Calculated properties

At the r2SCAN meta-GGA level, the neutral Pt vacancy in tetragonal intermetallic Pt₈Ga in I4/mmm, tetragonal shows a change in total supercell magnetisation on introducing a vacancy of 0.00 μ_B.
According to r2SCAN+rVV10, the neutral Se vacancy in monoclinic Y₂MgCd₃As₂Se₄ in Cm, monoclinic has a change in total supercell magnetisation on introducing a vacancy of 0.00 μ_B.